First-principles data

Task: estimate the r2SCAN+rVV10 result for a loss peak (mostly the O-H stretch of OH bonded to Si) in the infrared difference spectrum (after less before, reacting groups only, field normal to the surface, 20 cm-1 line width) of the step O-H* + SiMe2(NMe2)2 → O-SiMe2(NMe2)* + HNMe2 on hydroxylated α-cristobalite SiO<sub>2</sub>(101) (single silanols, 4.9 OH/nm²) (simulation cell of 1.6 nm²) (remark: such values missed their lab check in r2SCAN+rVV10; the product may have lower forms).
Answer: ω<sub>harm</sub> 3773 1/cm

Q: What does r2SCAN on HSE06 geometries give for the N<sub>O</sub>–Al<sub>Ga</sub> pair in monoclinic indium gallium zinc oxide (P2/m) (Ga and Zn ordered in rows, charge +2, spin 1/2, on the O site with 2 Ga and 2 Zn at a mean 1.99 Å, about Cs symmetry, nucleus: Ga with 5 O at 1.87 to 2.17 Å, 4.23 Å from the atom with the most spin, mean of 2 alike) (remark: the isotropic part lacks core polarization; in a test radical the isotropic part was over 25% off the all-electron value)?
A: The Fermi contact term for ⁶⁹Ga is -3.24 MHz and the ⁶⁹Ga anisotropic hyperfine parameter b (A∥ = a + 2b) is 0.19 MHz.